Simulation summary

We ran r2SCAN+rVV10 on the reaction C=C + HF → C(F)-CH of one molecule with one C=C bond in amorphous hydrogenated carbon (a-C:H) containing 36 at.% hydrogen (C<sub>96</sub>H<sub>54</sub> model) (at one 1.32 Å bond picked as typical, with the attacked C bonded to 3 C, and the double bond's other C to 3 C at angles of 116° and 126° to the bond, in the product) (remark: the glass is a bond-switching model) and found that its distance from the attacked C to the double bond's other C is 1.51 Å, its separation between the C under attack and the incoming molecule's F is 1.44 Å, its r(F_mol···H_transferred) is 1.99 Å and its distance from the double bond's other C to the transferred H is 1.09 Å.